## ordered AlAs₀.₄P₀.₆ (R3m, #160), biaxial ε∥ = +0.75%, (0001) plane
DFT-PBEsol results
energy relative to the unstrained cell: 1.298 meV/atom
mean in-plane stress, positive in tension: 1.285 GPa

## Al1 Ir1 Mn1 Ta1 (F4̄3m, #216), +0.75% uniaxial strain parallel to [111]
optPBE-vdW results
energy relative to the unstrained cell: 0.742 meV/atom
uniaxial stress, positive in tension: 2.251 GPa

## 10H-zinc sulphide (P6₃mc, #186), biaxial ε∥ = +0.75%, (112̄0) plane
MACE-MPA-0 (machine-learned potential) results
energy relative to the unstrained cell: 0.875 meV/atom
mean in-plane stress, positive in tension: 0.927 GPa

## Al1 As2 B1 (P4̄m2, #115), -0.8% uniaxial strain parallel to [001]
DFT (r2SCAN) results
energy relative to the unstrained cell: 0.602 meV/atom
uniaxial stress, positive in tension: -1.307 GPa

## Ga3Al3P2Sb4 (P3m1), +0.75% uniaxial strain along [11-20]
DFT (r2SCAN) results
energy relative to the unstrained cell: 0.326 meV/atom
uniaxial stress, positive in tension: 0.630 GPa

## C1 Ge2 Si2 Zr1 (Imm2, #44), biaxial ε∥ = -1.5%, (100) plane
DFT-PBEsol results
remark: doubtful
energy relative to the unstrained cell: 6.465 meV/atom

## ordered PbS₀.₆Se₀.₄ (R3̄m, #166), -4.5% uniaxial strain parallel to [0001]
DFT (r2SCAN) results
energy relative to the unstrained cell: 8.790 meV/atom
uniaxial stress, positive in tension: -2.152 GPa

## Sr2CdO3 (Imm2), +1.6% biaxial strain in the (001) plane
DFT-PBEsol results
energy relative to the unstrained cell: 4.565 meV/atom
mean in-plane stress, positive in tension: 2.885 GPa

## Ba3Lu4O9 (R32), -1% biaxial strain in the (0001) plane
SevenNet-0 (machine-learned potential) results
energy relative to the unstrained cell: 2.680 meV/atom
mean in-plane stress, positive in tension: -2.622 GPa

## B2 Ba1 Mg1 O5 (C2, #5), biaxial ε∥ = -0.5%, (100) plane
DFT-PBEsol results
energy relative to the unstrained cell: 0.213 meV/atom
mean in-plane stress, positive in tension: -0.531 GPa

## rutile stannic oxide, biaxial ε∥ = +1%, (100) plane
DFT (r2SCAN) results
energy relative to the unstrained cell: 2.155 meV/atom
mean in-plane stress, positive in tension: 2.852 GPa

## delafossite silver aluminum oxide (R3̄m, #166), +2.4% (101̄0) biaxial strain, out-of-plane dimension fixed
PET-OMAD-S (machine-learned potential) results
energy relative to the unstrained cell: 16.48 meV/atom
mean in-plane stress, positive in tension: 9.340 GPa

## wolframite-type scandium niobate, biaxial ε∥ = +3%, (001) plane
DFT (r2SCAN) results
energy relative to the unstrained cell: 18.43 meV/atom
mean in-plane stress, positive in tension: 8.086 GPa

## normal spinel magnesium aluminum oxide, ε = +2% along [110], all other strain components zero
DFT (r2SCAN) results
energy relative to the unstrained cell: 4.286 meV/atom
uniaxial stress, positive in tension: 7.157 GPa

## ordered Ga₀.₅Al₀.₅BN₂ (R3m, #160), biaxial ε∥ = +1%, (0001) plane
BLYP results
energy relative to the unstrained cell: 2.521 meV/atom
mean in-plane stress, positive in tension: 4.749 GPa

## ZrSn2S5Se (P3m1), -1.6% biaxial strain in the (0001) plane
rVV10 results
energy relative to the unstrained cell: 5.445 meV/atom
mean in-plane stress, positive in tension: -2.331 GPa